InGaZnO4 (amorphous, low density, 5.53 g/cm³), O atom (neighbours Ga at 1.82 Å (which has 4 O), Zn at 1.96 Å (4 O), In at 2.05 Å (5 O); 3.49 Å from the defect) at an O vacancy holding one H (charge +1; as H on metal; the missing O was bonded to 1 Ga and 2 Zn; nearest metals Ga at 1.7 Å, Zn at 1.8 Å, Zn at 2.4 Å, Zn at 3.3 Å and Zn at 3.4 Å) by HSE06 on r²SCAN geometries (remark: such values missed their lab check; a learned potential made the glass; the sign means little, as η is near 1) → oxygen-17 quadrupolar coupling C_Q 3.80 MHz, electric-field-gradient (EFG) asymmetry η 0.93